Crystal & Symmetry & Theory & Absorption cross section per particle volume (C_abs/V) for a small sphere immersed in water, 400 to 700 nm [μm²/μm³] & Absorption cross section per particle volume (C_abs/V) for a small sphere immersed in water, 700 to 1350 nm [μm²/μm³] \\
\hline
Pd6Pt2Al & P42/mnm & r2SCAN & 17 & 3.2 \\